1. Ba3Ca [P-6m2]: HSE06 (remark: doubtful) mean magnitude of the group velocity on the Fermi surface 2.049 10⁵ m/s
2. tetragonal TaZr2 [I4/mmm]: r²SCAN+SOC (remark: doubtful) mean magnitude of the group velocity on the Fermi surface 2.536 10⁵ m/s
3. AuGeAs2 [C2/m], at 20 GPa: BLYP (remark: doubtful) mean magnitude of the group velocity on the Fermi surface 9.829 10⁵ m/s
4. rhombohedral Hf2NZn [R-3m], under biaxial strain of +2.4% in the (0001) plane, other dimensions fixed: MS-B86bl (remark: doubtful) mean magnitude of the group velocity on the Fermi surface 4.687 10⁵ m/s